| crystal | space group | case | method | remark | result |
|---|---|---|---|---|---|
| 3-atom Ru nanocluster on OH- and H-functionalized Si(100)-(2×1) (one of each per dimer, all OH along one edge of the row) | - | energetically lowest form found, including reactive binding to the surface | DFT (PBEsol) | the same calculation in r2SCAN+rVV10 missed its lab check; may include a change of the surface itself; an atom lies within the surface; the lowest form lies wholly beneath the top layer; it reacts with the surface, and a lower structure may well be missing | energy gain per atom on clustering of isolated adatoms (positive if clustering is favorable) 0.51 eV; excess energy per atom relative to the bulk metal 0.42 eV |
| amorphous Ga-Zn-O with Ga:Zn = 2:1 | - | Ga atom (bonded to 4 O; 3.73 Å from the defect) at interstitial H (charge -1; as H on metal; nearest metals Ga at 1.5 Å, Ga at 2.6 Å, Ga at 2.8 Å, Ga at 3.1 Å and Zn at 3.1 Å) | LAK on r2SCAN geometries | such values missed their lab check; a learned potential made the glass; usually not the lowest form at this charge; includes a lasting rearrangement of the glass | ⁷¹Ga C_Q 16.0 MHz |
| amorphous In-Zn-O with In:Zn = 1:3 | - | O atom (bonded to 1 In and 3 Zn at 1.97 to 2.13 Å), defect-free, melt-quenched sample 6 | LAK on r2SCAN geometries | such values missed their lab check; a learned potential made the glass | ¹⁷O C_Q 1.98 MHz |
| cubic Y2O3 | Ia-3 | Si on Y's site next to a vacancy of O, charge 0, spin 1/2, on the Y site with 6 O at a mean 2.28 Å, about C1 symmetry, nucleus: Y with 5 O at 2.21 to 2.32 Å, 3.22 Å from the atom with the most spin | r2SCAN on HSE06 geometries | this charge is never the stable one | Voronoi spin population of the atom 0.068 electrons |
| (101)-oriented alpha-cristobalite SiO₂ with 4.9 Q3 Si-OH surface sites per nm² | - | band of the torsion of OH bonded to Hf (one mode per cell) at the reacting site before the step Hf-O-H* + InMe3 → Hf-O-InMe2* + CH4 (earlier: HfCl4 binds at O-H and loses Cl as HCl, then H2O replaces the grafted group's Cl with OH, releasing HCl (three times)), 1.6 nm² surface cell | r2SCAN+rVV10 | such values missed their lab check in r2SCAN+rVV10; less sure, as it couples to atoms that were held | harm. freq. 429 cm^-1; harmonic frequency of the deuterated isotopologue (D replacing H) 328 cm^-1 |
| GaMe3 adsorbed on 4H-SiC(000-1), with one H on each top C atom | - | not dissociated, surface concentration 1.02E14 cm-2 | ωB97M-V//r2SCAN+rVV10 | not checked against measurements | electronic adsorption energy ΔE_ads, exothermic negative -0.53 eV |
| 3C-SiC (F-43m) with Zn on 1.56% of the Si sites (7.6×10²⁰ cm⁻³) | - | periodic array of neutral dopants, at the undoped r2SCAN lattice, no spin-orbit coupling | LAK on r2SCAN geometries | not checked against measurements; the valence band edge is ill-defined | computed mean position of the lowest impurity band in the minority spin channel within the gap above E_VBM 0.21 eV; computed bottom of the lowest minority-spin impurity band in the gap, above the valence band edge 0.04 eV; computed minority-spin lowest impurity band in the gap, top above the valence band maximum 0.64 eV; filling of the lowest minority-spin impurity-derived band between the VBM and CBM 92 %; zinc share of the lowest minority-spin impurity-derived band in the band gap 19 %; weight of the lowest minority-spin in-gap impurity band on the atoms neighboring Zn 42 % |
| gaseous Si(NMe2)3(OMe) | - | name: tris(dimethylamino)(methoxy)silane | G0W0@ωB97X-D3(BJ)//ωB97X-D3(BJ) | - | ionisation energy of occupied level 1, counted from the highest, degenerate levels grouped 8.2 eV; ionisation energy of occupied level 2, counted from the highest, degenerate levels grouped 8.6 eV; ionisation energy of occupied level 3, counted from the highest, degenerate levels grouped 8.8 eV; ionisation energy of occupied level 4, counted from the highest, degenerate levels grouped 10.6 eV; ionisation energy of occupied level 5, counted from the highest, degenerate levels grouped 11.4 eV; ionisation energy of occupied level 6, counted from the highest, degenerate levels grouped 12.2 eV |